Formula, System, Functional, Remark, Ec − ε(0/-) [eV], Acceptor ionization energy (0/-) [eV]
interstitial oxygen in amorphous InGaZnO4 quenched at 270 K/ps, "at a site where it rests at charge 0 as a peroxide ion, with O bonded to Zn at 2.01 Å, Zn at 2.05 Å, In at 2.34 Å, and O bonded to Zn at 2.06 Å, Ga at 2.14 Å", r2SCAN meta-GGA, "a learned potential made the glass; not checked against measurements, and a related check on crystals missed; a single hole may be bound too weakly; one site in one model; includes a lasting rearrangement of the glass; a lower form of another sort isn't counted", 0.46, 0.83